Computed values

Li2Fe2PAs (P4mm), Mg substituting for Li (next to 4 As, 4 Fe and 1 P), 25% Mg by rSCAN -> density of states within about 0.4 eV of the Fermi level 0.448 states/eV per atom
ordered PbS₀.₈Se₀.₂ (C2/m) by PET-MAD-S 1.6 (machine-learned potential) (remark: without LO-TO splitting) -> highest zone-center phonon 215 cm-1
MgZnAsCl (P3m1), 2D sheet, thickness of 2 layers by PBE+D3(BJ) -> cleavage energy 0.4 J/m2
Ta₂V₃CN₄ (I4/mmm) by PET-MAD-S 1.6 (machine-learned potential) -> formation energy -1.0 eV/atom
Co₃Ge₂S₂ (R3̄m) by PET-OMat-S (machine-learned potential) -> bulk modulus 108 GPa
LaLuO₃, (112̄0) slab, roughly 8 angstroms thick, using the ordered phase's crystallographic axes by HSE06@PBE -> ionization potential 5.5 eV
Pb4Se3Te (C2/m), (100) surface, 21.4 Å film by PET-OMat-S (machine-learned potential) -> surface energy 0.4 J/m2
In6AlBN2P6 (Imm2) by r2SCAN -> formation energy -0.2 eV/atom
hexagonal close-packed Lu(0001), slab thickness = 21.9 Å by PBE+D3(BJ) -> density of states within about 0.2 eV of the Fermi level 2.047 states/eV per atom
TaS₂, Cl_{S} center in a sheet, site fraction 1/24 by PBE -> work function 5.3 eV
L12 CuNi₃(111), slab thickness = 6.0 Å by PBE (remark: doubtful) -> density of states within about 0.2 eV of the Fermi level 1.290 states/eV per atom
4H-Ag(0001) (P6₃/mmc), slab thickness = 7.1 Å by CHGNet 0.3.0 (machine-learned potential) -> surface energy 0.5 J/m2 [observed: Ag (Fm-3m): mean surface energy = 1.14 J/m² (crystal-vapor)]
CuCrSe2 (R3m) by PBEsol -> magnetic moment 0.8 μB/atom
Ti3VO8 (C222) by LDA (remark: doubtful) -> density of states within about 0.4 eV of the Fermi level 0.296 states/eV per atom, spin polarisation near the Fermi level 74.52 %
In₂NP(112̄0) (P3m1), slab thickness = 7.8 Å by PBE -> surface energy 0.4 J/m2
SiC(112̄0) (R3̄m), slab thickness = 6.2 Å by PET-OMat-S (machine-learned potential) -> surface energy 2.5 J/m2 [observed: SiC (phase not stated): mean surface energy = 2.8 J/m² (ceramic)]
TiOCl (Pmmn), 2D sheet, 1 layer thick by r²SCAN+D3(BJ) -> density of states within about 0.2 eV of the Fermi level 0.512 states/eV per atom
PdPtTe2 (P-3m1), (11-20) surface, 4.2 Å film by PET-OMAD-S (machine-learned potential) -> surface energy 0.5 J/m2
RhCuAl4 (I422), (100) surface, 9.0 Å film by revPBE (remark: doubtful: it includes the strain energy of another functional's geometry) -> surface energy 1.5 J/m2
In₂GaN₃ (P3m1) by r2SCAN -> calculated widest gap near the Fermi level 0.239 eV, calculated gap between filled and empty levels 0.239 eV
TaTiSi₂, (010) slab, film thickness ~10 Å, plane indexed on the ordered lattice, V replacing the outermost Ta atoms by PBEsol -> mean distance to the nearest neighbour 2.450 Å, height between the outermost atoms 9.077 Å, distance from a replaced site to the nearest atom of the rest of the film 2.351 Å
Pb₄S₂SeTe(100) (C2/m), slab thickness = 14.1 Å by PBE -> electron affinity 4.1 eV
Al7GaP4As4 (Pmm2), neutral P vacancy (next to 3 Al and 1 Ga), 32-atom cell by PBE (remark: doubtful: the moment doesn't fit the electron count, so bands are partly filled on this k-mesh) -> calculated widest gap near the Fermi level 0.784 eV, calculated gap between filled and empty levels 0.000 eV
TiNbCu₄(110) (Amm2), slab thickness = 5.7 Å by PBEsol -> density of states within about 0.2 eV of the Fermi level 0.763 states/eV per atom
La₃Te₂S (I4/mmm) by WC -> formation energy -1.8 eV/atom
Ba₂CaB₂O₆(100) (C2/m), slab thickness = 12.6 Å by PBEsol -> electron affinity 0.9 eV
Sb₂SeTe₂ (Cm) by LDA (remark: doubtful: it includes the strain energy of another functional's geometry) -> formation energy -0.2 eV/atom
FeB-type TiSi(001) (Pnma), slab thickness = 9.9 Å by PBE -> work function 4.1 eV
alpha-cristobalite-like CO2 (P41212), (001) surface, 4.2 Å film by BLYP (remark: doubtful: it includes the strain energy of another functional's geometry) -> surface energy -1.0 J/m2
Ti₃SeS₂(010) (Cm), slab thickness = 9.8 Å by PBEsol -> calculated band gap 0.0 eV
CdI2-type SnSe₂, 2D sheet, 1 layer thick by PBE+D3(BJ) -> mean distance to the nearest neighbour 2.728 Å, height between the outermost atoms 3.202 Å, lattice constant a 3.826 Å
VNbO4 (I41md), (110) surface, 7.0 Å film by r²SCAN+rVV10 (remark: doubtful: it includes the strain energy of another functional's geometry) -> surface energy 1.4 J/m2